DFT results

With r2SCAN, we obtain for LaMn2Rh3 (P6/mmm) a ⟨V_Bader⟩(La) of 21.2 Å3, a ⟨V_Bader⟩(Mn) of 12.1 Å3 and a ⟨V_Bader⟩(Rh) of 20.0 Å3.

With r2SCAN, we obtain for CoRh5Ga6 (Immm, No. 71) an average QTAIM charge of Co of -0.10 e, an average QTAIM charge of Rh of -0.71 e and an average QTAIM charge of Ga of 0.61 e.

With r2SCAN, we obtain for Sc3BiAsO (P21/m, No. 11) a lightness (L*) of 69, a colour parameter a* of -1, a color parameter b* of -1 and a CIELAB chroma of 1.

Calculations on LaHfIr2Zn (I-4m2, No. 119) with r2SCAN yield an unscreened Drude plasma frequency ħω_p of 3.64 eV, an energy of the lowest plasmon mode of 14.32 eV, a solar absorptance of an opaque sample of 44 %, a T_lum (film thickness 10 nm) of 20 %, a hyperbolic bandwidth of 0.00 eV and an absorptive part ε_2 of the interband dielectric function averaged from 800 to 2500 nm of 38.

Calculations on C6H9BrINO (P21/c) with r²SCAN+rVV10 yield a first-neighbor distance r(H–O) of 0.98 angstrom, a first-neighbor distance r(H–N) of 1.04 angstrom, a first-neighbor distance r(C–H) of 1.08 angstrom, a nearest-neighbour C–C distance of 1.39 angstrom, a first-neighbor distance r(C–I) of 2.11 angstrom and a first-neighbor distance r(H–Br) of 2.27 angstrom.

Calculations on Ti5Pd6Al (Immm, No. 71) with r2SCAN yield a ⟨V_Bader⟩(Ti) of 10.7 Å3, a ⟨V_Bader⟩(Pd) of 20.5 Å3 and a ⟨V_Bader⟩(Al) of 7.2 Å3.

Calculations on Ba4Sc3UO12 (Im-3m, No. 229) with r2SCAN yield a main component V_zz of the EFG tensor at Ba of 6.11 ×10²¹ V/m², an EFG asymmetry (Ba) of 0.00, a magnitude of e²qQ/h at the Ba site of 34.9 MHz, a highest Ba NQR frequency of 17.4 MHz, a main component V_zz of the EFG tensor at Sc of 3.92 ×10²¹ V/m² and an EFG asymmetry (Sc) of 0.00.

Calculations on Lu3TlN (Pm-3m, No. 221) with r2SCAN yield an imaginary part of the interband dielectric function at 3 eV of 16 and an imaginary part of the interband dielectric function at 5 eV of 7.5.

Calculations on Ce4N2Se3 (C2/c) with r2SCAN yield a free-carrier plasma frequency of 0.28 eV, an RMS Fermi velocity of 0.81 ×10⁵ m/s, an electrical resistivity times electron MFP of 617 ×10⁻¹⁶ Ω m², an ω_p,min of 0.22 eV, a maximum plasma frequency of 0.33 eV and a ρλ product along the best axis of 474 ×10⁻¹⁶ Ω m².

Calculations on Sc3Zn5 (I4/mmm) with r2SCAN yield a lightness (L*) of 75, a colour parameter a* of 2, a color parameter b* of -1 and a CIELAB chroma of 2.

Calculations on Mg30ZnTiO32 (P4/mmm, No. 123) with r²SCAN+U yield a CBM effective mass of 0.38 m_e.

Calculations on LaPtAuSn2 (P21/m, No. 11) with r2SCAN yield a real part of the dielectric function at 633 nm of 1.3 and an imaginary part of the dielectric function at 633 nm of 17.